Calculated properties

| crystal | lab value | theory | remark | result |
|---|---|---|---|---|
| antifluorite Mg₂Si | band gap 0.77 eV (antifluorite, 0 K, indirect) | vdW-DF-cx | - | calculated band gap 0.31 eV |
| γ-Fe | Fe (fcc, Fm-3m): saturation moment per atom 2.5 μB (film, metastable fcc, epitaxial, high-spin, lattice constant 3.65 A) | r2SCAN+rVV10 | not the ground state | magnetic moment 2.80 μB/atom |